Computed values

Q: What does DD-r2SCAN give for the complex formed by a substitutional S impurity at the N site and the Al vacancy in wurtzite AlN (space group P6$_3$mc) (minimum-energy configuration at every charge state) (remark: not checked against measurements)?
A: The lowest principal value of the elastic dipole tensor for q = -1, E$_F$ = E$_{VBM}$ (positive = expansive) is 8.9 eV, the middle of the three eigenvalues of the elastic dipole P, charge state q = -1, Fermi level pinned at the VBM, P > 0 for expansion is 16.9 eV and the highest elastic dipole principal value for the defect with charge -1, Fermi level at the top of the valence band (expansion positive) is 21.1 eV.

Task: estimate the LDA on r2SCAN+rVV10 geometries result for a substrate-free GeO$_2$ film (tetragonal rutile, P42/mnm) with (110) orientation and 6 layers of cations (2×1 supercell, non-passivated, 2 La_Ge and 1 V_O in each 36 Å² cell, dopants placed in the outermost cation layer) (remark: not checked against measurements).
Answer: solution energy (taking up hexagonal La2O3 and giving off rutile GeO2) -0.073 eV per La and doping-induced change in the vacuum level difference (dopant-side surface minus opposite surface) -3.34 eV